Simulation summary

ordered PbZr$_{0.2}$Ti$_{0.8}$O$_{3}$ [Cmm2, orthorhombic] was studied in r2SCAN+U (remark: the crystal is unstable), where its O$_{2}$ release energy equals 4.97 eV per molecule. Within r2SCAN+U, ilmenite-type manganese metatitanate is found to have an O$_{2}$ release energy of 8.41 eV per molecule and a weight fraction released as O$_{2}$ in the first step of 10.6 %. calcium titanium trioxide [R$\bar{3}$, rhombohedral] was studied in r2SCAN+U (remark: the crystal is unstable), where its O$_{2}$ release energy equals 9.05 eV per molecule. Within DFT (r2SCAN), Ca$_{2}$IrNiO$_{6}$ [P2$_{1}$/c, monoclinic] is found to have an O$_{2}$ release energy of 1.70 eV per molecule and a weight fraction released as O$_{2}$ in the first step of 1.9 %. Within DFT (r2SCAN), Ca$_{4}$Ir$_{6}$O$_{19}$ [I23, cubic] (remark: the crystal is unstable) is found to have an O$_{2}$ release energy of -2.02 eV per molecule. Ba$_{2}$CaIrO$_{6}$ [Fm$\bar{3}$m, cubic] was studied in DFT (r2SCAN), where its O$_{2}$ release energy equals 4.06 eV per molecule and its weight fraction released as O$_{2}$ in the first step equals 4.4 %. NpO$_{4}$Rb$_{2}$ [I4/mmm, tetragonal] was studied in r2SCAN+U, where its O$_{2}$ release energy equals 7.15 eV per molecule and its weight fraction released as O$_{2}$ in the first step equals 2.3 %.